DFT results

Na4ZrCO6 in C2 (+1.5% biaxial strain in the (010) plane) was studied in DFT (PBE), where its energy difference ΔE with respect to the unstrained lattice equals 0.735 meV atom⁻¹ and its direction-averaged in-plane stress σ_ip (positive for tension) equals 0.643 GPa.
Within DFT (PBE), zincblende FeN (+1.2% isotropic strain within the (001) plane) is found to have a min. optical phonon freq. at Γ (imag. as negative) of 615.9 1/cm.